{"formula": "LaRhCoAs2", "sg": "P4/nmm", "case": "Ga substituting for As (5-fold site), 25% Ga", "xc": "PBEsol", "D(E) averaged from about 0.4 eV below to about 0.4 eV above E_F [states/eV per atom]": 0.544}
{"formula": "Ba3Sn2BiO9", "sg": "P-3m1", "case": "neutral Sn vacancy, 30-atom cell", "xc": "PBEsol", "remark": "doubtful: a missing or small moment may come from starting with too little spin, or none", "D(E) averaged from about 0.4 eV below to about 0.4 eV above E_F [states/eV per atom]": 0.589}
{"formula": "La4InCl5", "sg": "C2/m, no. 12", "case": "neutral lanthanum vacancy (next to 4 Cl and 2 In), periodic cell with 30 atoms", "xc": "TM", "D(E) averaged from about 0.4 eV below to about 0.4 eV above E_F [states/eV per atom]": 0.485}
{"formula": "δ′-NbN", "sg": "P63/mmc", "case": "Sn substituting for Nb, 1 in 18", "xc": "r2SCAN+SOC", "D(E) averaged from about 0.4 eV below to about 0.4 eV above E_F [states/eV per atom]": 0.233}
{"formula": "Hf3AlN", "sg": "Cmcm, no. 63", "case": "tungsten-on-hafnium substitution (15-fold site), 1 out of 18", "xc": "OFR2", "D(E) averaged from about 0.4 eV below to about 0.4 eV above E_F [states/eV per atom]": 0.464}
{"formula": "Zr2IrCo", "sg": "R-3m, no. 166", "case": "neutral zirconium vacancy, periodic cell with 32 atoms", "xc": "GAM", "D(E) averaged from about 0.4 eV below to about 0.4 eV above E_F [states/eV per atom]": 0.675, "total magnetic moment per cell [μ_B]": 0.035, "largest local spin magnetic moment μ_spin [μ_B]": 1.487}
{"formula": "Y2CoNiB2N2", "sg": "P-4m2", "case": "neutral Y vacancy, 32-atom cell", "xc": "HSE06", "D(E) averaged from about 0.4 eV below to about 0.4 eV above E_F [states/eV per atom]": 0.151}
{"formula": "Pb4S7O", "sg": "R3, no. 146", "xc": "PBEsol", "D(E) averaged from about 0.4 eV below to about 0.4 eV above E_F [states/eV per atom]": 0.426}
{"formula": "W4Ag", "sg": "I4/m, no. 87", "case": "gold-on-silver substitution, 1 out of 5", "xc": "HISS", "D(E) averaged from about 0.4 eV below to about 0.4 eV above E_F [states/eV per atom]": 0.487}
{"formula": "Pd2Sn4Sb", "sg": "R-3m, no. 166", "case": "silver-on-palladium substitution, 1 out of 8", "xc": "HISS", "D(E) averaged from about 0.4 eV below to about 0.4 eV above E_F [states/eV per atom]": 0.337}
{"formula": "NbVAl2", "sg": "P4/mmm, no. 123", "xc": "r2SCAN", "D(E) averaged from about 0.4 eV below to about 0.4 eV above E_F [states/eV per atom]": 0.618}
{"formula": "Ca2Pt3AlGe4", "sg": "P-4m2", "case": "neutral Pt vacancy (5-fold site), 30-atom cell", "xc": "r2SCAN+SOC", "D(E) averaged from about 0.4 eV below to about 0.4 eV above E_F [states/eV per atom]": 0.366}
{"formula": "BaYZn2Ge2", "sg": "P63/mmc, no. 194", "xc": "SG4", "D(E) averaged from about 0.4 eV below to about 0.4 eV above E_F [states/eV per atom]": 0.521}
{"formula": "ZrWN2", "sg": "P-6, no. 174", "xc": "BEEF-vdW", "D(E) averaged from about 0.4 eV below to about 0.4 eV above E_F [states/eV per atom]": 0.178}
{"formula": "ordered ScRu2Ga0.5Al0.25In0.25", "sg": "I4/mmm, no. 139", "xc": "r2SCAN", "D(E) averaged from about 0.4 eV below to about 0.4 eV above E_F [states/eV per atom]": 0.988, "energy of mixing ΔE_mix (reference states: Sc2Ru4GaAl and Sc2Ru4GaIn, both in space group P4/mmm) [meV atom⁻¹]": -0.383}
{"formula": "YGa6", "sg": "P4/nbm, no. 125", "case": "neutral gallium vacancy (3-fold site), periodic cell with 28 atoms", "xc": "vdW-DF3-opt1", "D(E) averaged from about 0.4 eV below to about 0.4 eV above E_F [states/eV per atom]": 0.286}